DFT results

amorphous SiO2 with 4.1 OH per nm², carrying the product of O-H* + RuCp2 → O-Ru(C5H5)* + CpH, reaction Ru(C5H5)* + H2 → RuH* + CpH, 1.45 nm² cell, gas at 10 Pa by transition-state theory on rev-vdW-DF2//r2SCAN+rVV10 (remark: not checked against measurements; one patch of a glass that a learned potential made; the precursor's own reaction is doubtful; the slab has a lower form) -> Arrhenius activation energy of desorption of the gaseous product (250 °C) 3.91 eV, log10 of the rate constant of desorption of the gaseous product in s⁻¹ (250 °C) -19.0
amorphous Al2O3 with 7.2 OH per nm², reaction C3H9OSi* + H2O → C3H10OSi + OH* at a full inhibitor layer of (dimethylamino)trimethylsilane (bound by SiMe3(NMe2) + H* → SiC3H9* + C2H7N; 2.7 per nm²), 1.11 nm² cell, gas at 10 Pa by transition-state theory on rev-vdW-DF2//r2SCAN+rVV10 (remark: r2SCAN+rVV10 missed its lab check on layers' densities and losses; one patch of a glass that a learned potential made; other bonds change too; the slab has a lower form) -> Arrhenius activation energy of desorption of the gaseous product (250 °C) 0.70 eV, log10 of the rate constant of desorption of the gaseous product in s⁻¹ (250 °C) 11.5
amorphous Si3N4 with 4.3 NH2 and 4.3 NH per nm², reaction N-H* + Ru(EtCp)(dmpd) → N-Ru(EtCp)* + Hdmpd (Ru(EtCp)(dmpd) = (2,4-dimethylpentadienyl)(ethylcyclopentadienyl)ruthenium) at a full inhibitor layer of acetic acid (bound by AcOH + NH2* → C2H3O2* + NH3; 4.3 per nm²), 1.16 nm² cell, gas at 10 Pa by transition-state theory on ωB97M-V//r2SCAN+rVV10 (remark: not checked against measurements; its edge-sharing tetrahedra may be unusually reactive; one patch of a glass that a learned potential made; the slab has a lower form; with estimated vibrations) -> Arrhenius activation energy of desorption of the gaseous product (250 °C) 1.03 eV, log10 of the rate constant of desorption of the gaseous product in s⁻¹ (250 °C) 10.1
amorphous HfO2 with 6.7 OH per nm², reaction C5H13O3Si* + H* → C5H14O3Si at a full inhibitor layer of trimethoxy(propyl)silane (bound by Si(nPr)(OMe)3 + H* → SiC5H13O2* + CH4O; 2.5 per nm²), 1.19 nm² cell by transition-state theory on ωB97M-V//r2SCAN+rVV10 (remark: r2SCAN+rVV10 missed its lab check on layers' densities and losses; one patch of a glass that a learned potential made) -> Arrhenius activation energy of desorption of the gaseous product (250 °C) 1.06 eV, log10 of the rate constant of desorption of the gaseous product in s⁻¹ (250 °C) 9.7
hydroxylated monoclinic ZrO2(-111) with 4.5 bridging OH nm⁻², reaction C6H11O* + H2O → C6H12O + OH* at a full inhibitor layer of 3-hexyne (bound by hexyne + H* → C6H11*; 3.0 per nm²), 1.33 nm² cell, gas at 10 Pa by transition-state theory on r2SCAN+rVV10 (remark: this method missed its lab check on layers' densities and losses) -> Arrhenius activation energy of desorption of the gaseous product (250 °C) 0.87 eV, log10 of the prefactor of desorption of the gaseous product in s⁻¹ (250 °C) 18.4, log10 of the rate constant of desorption of the gaseous product in s⁻¹ (250 °C) 10.0
dimerized Si(100)-(2×1) surface saturated with one Cl atom per dimer atom, reaction Ru(dmbd)(CO)3 → Ru(dmbd)(CO)2* + CO (Ru(dmbd)(CO)3 = tricarbonyl(2,3-dimethylbutadiene)ruthenium), 1.18 nm² cell, gas at 10 Pa by transition-state theory on r2SCAN+rVV10 (remark: not checked against measurements) -> Arrhenius activation energy of desorption of the gaseous product (250 °C) 0.08 eV, log10 of the prefactor of desorption of the gaseous product in s⁻¹ (250 °C) 13.5, log10 of the rate constant of desorption of the gaseous product in s⁻¹ (250 °C) 12.7
a-TiO2 (4.1 OH/nm²), reaction O-H* + TiCl4 → O-TiCl3* + HCl, 1.46 nm² cell, gas at 10 Pa by transition-state theory on rev-vdW-DF2//r2SCAN+rVV10 (remark: not checked against measurements; one patch of a glass that a learned potential made) -> Arrhenius activation energy of desorption of the gaseous product (250 °C) 0.30 eV, log10 of the rate constant of desorption of the gaseous product in s⁻¹ (250 °C) 12.3